First-principles data

[DFT (LDA)] FeCo2Ga (space group Fm-3m), Ir substituting for Co, 1 in 16: N(E) within ~0.4 eV of E_F = 0.761 states/eV per atom, spin polarisation in the vicinity of the Fermi level = -39.70 %, total spin magnetic moment of the cell = 39.26 μB, largest on-site spin moment = 2.690 μB
[DFT-HSE06] AgCu2TiS4 (space group I-42m), Cl substituting for S, 1 in 16: N(E) within ~0.4 eV of E_F = 0.473 states/eV per atom
[v2-sregTM] ScTiO (space group P4/nmm): N(E) within ~0.4 eV of E_F = 0.815 states/eV per atom
[r²SCAN+SOC] Ta4Nb4AsP7 (space group Cm), substitutional Zr on the Ta site (Zr(Ta)) (site 2 of 4), site fraction 1/8: N(E) within ~0.4 eV of E_F = 0.305 states/eV per atom
[DFT (LDA)] Y3Mn2Ni7 (space group C2/m), Re substituting for Mn, 1 in 6: N(E) within ~0.4 eV of E_F = 0.948 states/eV per atom, spin polarisation in the vicinity of the Fermi level = -9.50 %, total spin magnetic moment of the cell = 14.64 μB, largest on-site spin moment = 2.698 μB
[DFT-r2SCAN] VRuNi2Si5 (space group Imm2): N(E) within ~0.4 eV of E_F = 0.278 states/eV per atom
[vdW-DF2] Zr4MoIr3 (space group I4/mmm), neutral Zr vacancy, 32-atom cell: N(E) within ~0.4 eV of E_F = 0.489 states/eV per atom
[DFT-r2SCAN] UFeC2 (space group P4/nmm), substitutional Zr on the U site (Zr(U)), site fraction 1/8: N(E) within ~0.4 eV of E_F = 0.885 states/eV per atom
[DFT-HSE06] Ir3CuAl4 (space group P4/mmm), neutral Ir vacancy (V(Ir)) (site 1 of 2), 32-atom supercell: N(E) within ~0.4 eV of E_F = 0.185 states/eV per atom
[r²SCAN+SOC] Mo3VS3Te5 (space group P1), substitutional W on the Mo site (W(Mo)) (site 1 of 3), site fraction 1/6: N(E) within ~0.4 eV of E_F = 0.310 states/eV per atom
[SOGGA] TaSn3S4Se4 (space group P2/m), neutral Se vacancy (V(Se)) (next to 3 Sn), 24-atom supercell: N(E) within ~0.4 eV of E_F = 0.277 states/eV per atom
[DFT-r2SCAN] La4Ir3Ga (space group Pmm2), substitutional Pt on the Ir site (Pt(Ir)) (site 2 of 3), site fraction 1/12: N(E) within ~0.4 eV of E_F = 0.614 states/eV per atom